According to r²SCAN+rVV10, ZrCs₄Te₄ [#15] has an energy of formation of -1.3 eV/atom.
At the r2SCAN meta-GGA level, SnGa₁₆Co₄₇ [#42] shows an energy of formation of -0.1 eV/atom.
According to HSE06 hybrid DFT, Cu3VSe2S2 [Cmm2] has an energy of formation of -0.7 eV/atom.
At the r²SCAN+rVV10 level, zinc-blende BePo [#216] shows an energy of formation of -0.1 eV/atom.
According to r²SCAN+rVV10, Tb2AuSb4 [P-4m2] has an energy of formation of -0.8 eV/atom.
According to r2SCAN meta-GGA, BaSb2B2O7 [R32] has an energy of formation of -2.3 eV/atom.
At the r2SCAN meta-GGA level, AlBaBO₄ [#8] shows an energy of formation of -3.1 eV/atom.
According to r²SCAN+U, MnCu₂₃O₂₄ [#2] has an energy of formation of -0.8 eV/atom.